{"compound": "HfZrO4", "space_group": "Pc", "system": "N on O's site, on the O site with 2 Hf + 1 Zr neighbours at a mean 2.11 Å, net spin 1 μB at charge +2 and 0 μB at charge +1, in a metastable form at charge +1", "method": "HSE06 + one-dimensional multiphonon theory", "remark": "the host also self-traps holes; such values missed their lab check badly, and real capture can be far faster", "hole trapping cross-section at 300 K, direct multiphonon mechanism, trap charge +1 before capture [cm²]": 6.2e-19, "hole trapping cross-section at 150 K, direct multiphonon mechanism, trap charge +1 before capture [cm²]": 6.1e-20, "hole trapping cross-section at 450 K, direct multiphonon mechanism, trap charge +1 before capture [cm²]": 2.6e-18, "C_p (300 K, direct multiphonon capture, defect charge q = +1 before capture) [cm³/s]": 4.6e-12, "thermal activation energy of σ_p near 300 K, hole capture by the defect in charge state +1 [eV]": 0.09}